DFT results

Mn2Fe3Pt4Ni3 (Amm2), +3% strain along the [001] axis, no transverse cell relaxation / GGA-PBE / calculated band-gap energy: 0.0 eV
Bi2FeAlO6 (R3), shear strain of +6.75% between the [1-100] and [0001] directions / HSE06 hybrid DFT (remark: doubtful: the step to a band edge, which was taken from another method's bands, may not hold here) / calculated band-gap energy: 3.2 eV